amorphous In-Ga oxide (In:Ga = 1:2), O atom (bonded to 3 In and 1 Ga; 3.74 Å from the defect) at interstitial H (charge +1; as a hydroxyl; nearest metals Ga at 2.3 Å, In at 2.7 Å, Ga at 3.1 Å, In at 3.3 Å and Ga at 3.3 Å) / r²SCAN (remark: such values missed their lab check; a learned potential made the glass) / ¹⁷O quadrupole coupling constant (C_Q): 1.95 MHz / quadrupolar asymmetry parameter ηQ: 0.11
amorphous oxide of In and Zn in the atomic ratio 2:1, O atom (bonded to 2 In and 2 Zn at 2.01 to 2.42 Å), defect-free quenched configuration #7 / LAK on r²SCAN geometries (remark: such values missed their lab check; a learned potential made the glass) / ¹⁷O quadrupole coupling constant (C_Q): -4.18 MHz
amorphous oxide of In and Zn in the atomic ratio 5:1, O atom (bonded to 3 In and 1 Zn at 2.00 to 2.27 Å), defect-free quenched configuration #4 / LAK on r²SCAN geometries (remark: such values missed their lab check; a learned potential made the glass) / ¹⁷O quadrupole coupling constant (C_Q): 3.19 MHz
non-crystalline InGaZnO4, O atom (bonded to 1 In, 1 Ga and 2 Zn; 2.81 Å from the defect) at an O vacancy with one H 2.7 Å away (charge -1; as H on metal; the missing O was bonded to 1 In and 3 Zn; the metals nearest to the vacant site are In at 1.4 Å, Zn at 2.2 Å, Zn at 2.4 Å, Zn at 3.0 Å and In at 3.2 Å) / r²SCAN (remark: such values missed their lab check; a learned potential made the glass; metals trap two of the electrons, and in HSE06 such forms are almost never as stable as charge +1; includes a lasting rearrangement of the glass) / ¹⁷O quadrupole coupling constant (C_Q): -3.19 MHz / quadrupolar asymmetry parameter ηQ: 0.42